## Ti3Nb2CN4 (I4mm)
r²SCAN results
length of lattice vector a: 3.064 Å
unit cell dimension c: 21.61 Å